DFT results

| Compound | Space group | System | Theory | Lowest zone-center optical phonon frequency (negative if imaginary) [cm-1] |
|---|---|---|---|---|
| hexagonal HfN | P6₃/mmc | -3% equibiaxial strain in (0001) | DFT-r2SCAN | 137.6 |